DFT results

| crystal | case | functional | remark | ⁷¹Ga C_Q [MHz] |
|---|---|---|---|---|
| a-InGaZnO4 | Ga atom (bonded to 4 O; to 5 O without the defect; 2.06 Å from the defect) at an O vacancy (charge +2; the missing O was bonded to 1 In, 1 Ga and 2 Zn; nearest metals Zn at 1.9 Å, Ga at 2.1 Å, Zn at 2.5 Å, In at 3.0 Å and Ga at 3.1 Å) | LAK on r2SCAN geometries | such values missed their lab check; a learned potential made the glass | 32.0 |